First-principles data

| Formula | Symmetry | Case | Functional | Remark | Result |
|---|---|---|---|---|---|
| Sr₂CoSbO₆ | P1̄ | - | r2SCAN+U | - | max. atomic moment 2.98 μB; magnetisation μ_0M 0.00 T; energy change from FM to the most stable non-FM ordering -51 meV per magnetic atom |
| CdBeSiSe₄ | I4̄ | - | r2SCAN+rVV10 | - | calculated density 4.76 g/cm^3; decomposition energy ΔE_d (compound minus competing phases) 76 meV atom⁻¹; cohesive energy E_c 3.60 eV atom⁻¹ |
| Li2CdCl4 | Cmmm | - | r2SCAN meta-GGA | - | V/N 20.8 A^3/atom |
| Sn in Al10Ga36In2N48 | - | - | HSE (32% exact exchange) | - | mixing energy with respect to the strain-free binaries 22 meV per cation |
| brannerite-type MgV2O6 | C2/m | (20-1) surface | r2SCAN meta-GGA | - | surface energy γ 0.82 J m⁻² |
| H₂N–Si(O)–Si–OH surface dimer under +0.5% strain | - | - | VASP (PBE, half hole) | - | ΔBE(O 1s) -0.11 eV; ΔE_B(Si 2p) of the left atom 0.84 eV; Si 2p chemical shift for the right-hand atom 0.74 eV |
| spinel Y2CdSe4 | Fd-3m | - | r2SCAN meta-GGA | - | E_form -1.79 eV atom⁻¹ |
| ScRh3B2 | P6/mmm | (10-10) surface | r2SCAN meta-GGA | - | surface energy γ 2.03 J m⁻² |
| NaAlTi₂O₆ | P3̄ | - | r2SCAN meta-GGA | - | theoretical min. direct gap 3.80 eV |
| BaLaCu₃ (0001) | R3̄m | - | r2SCAN meta-GGA | - | vacuum work function 2.64 eV |
| H3CO–Si(NH)(O)–S–Si–H dimers at −1% strain | - | - | r2SCAN ΔSCF with a full core hole | - | ΔBE(O 1s) 0.57 eV; ΔE_B(Si 2p) of the left atom 2.66 eV |
| RbDyO₂ | R3̄m | - | r2SCAN meta-GGA | - | self-trapped hole (STH) level above E_v 1.30 eV; E_ST(h⁺) 0.47 eV |
| F–Si(O)–S–Si–CCH dimers at +1% strain | - | - | VASP (PBE, initial state) | - | Si 2p chemical shift for the right-hand atom 0.48 eV |
| TlPbErO3 | Pnma | - | PBEsol, with faces that a learned potential relaxed and DFT didn't | - | nanoparticle formation energy ΔE_f at a size of 5 nm, using slab models relaxed only with a machine-learned interatomic potential -1.923 eV atom⁻¹ |
| 3-fold coordinated V_O with neighboring Si and Mg in ZrO₂ for Δμ(O) = −3 eV | - | - | VASP (PBEsol, Makov-Payne) | - | lattice relaxation energy for the first electron 1.37 eV; optical depth of the first trapped electron 1.63 eV; U value of the defect -0.355 eV; E_b 2.19 eV |
| Li₂Al₂TeO₇ | R32 | - | r2SCAN+rVV10 | - | electron effective mass for density of states calculations 0.74 m₀; m*_e along the lightest axis 0.67 m₀; maximum directional electron effective mass 0.83 m₀; vertical energy gap from the conduction band edge to the next band up 3.45 eV; m*_DOS,h 4.71 m₀; hole effective mass in the lightest direction 1.44 m₀ |
| LaCuSi | I4₁md | - | r2SCAN meta-GGA | - | magnetic moment per atom 0.00 μ_B/atom |
| Si₃BC₃P (101̄0) | P3m1 | - | r2SCAN meta-GGA | may be polar | surface energy γ 2.71 J m⁻² |
| Pd4Se | Cmcm | - | r2SCAN meta-GGA | - | E_form -0.13 eV atom⁻¹ |
| NbGeSb | P4/nmm | - | PET-OMat, on slabs that it relaxed and DFT didn't | - | area-weighted surface energy ⟨γ⟩ from the Wulff construction (MLIP-relaxed slabs, no DFT relaxation) 1.07 J m⁻²; Wulff area fraction of the predominant crystal form, from slabs optimized solely with a machine-learned interatomic potential 34 %; flatness of the Wulff polyhedron from surface slabs optimised solely by an ML potential 1.53; equilibrium crystal shape (ECS) elongation from MLIP-only slab relaxations 1; sphericity Ψ of the Wulff construction from MLIP-relaxed slabs without DFT relaxation 0.91 |
| PdGe₂Te₃Se | R3̄m | - | r2SCAN meta-GGA | - | theoretical energy gap 0.00 eV |
| LaNiGe (112̄2) | P6̄m2 | spin polarisation off | r2SCAN meta-GGA | - | vacuum work function 3.32 eV |
| Ba₂CuSi | Pmmn | - | r2SCAN meta-GGA | - | magnetic moment per atom 0.00 μ_B/atom |
| ThRuSi | P4/nmm | - | r2SCAN meta-GGA | - | V/N 20.6 A^3/atom |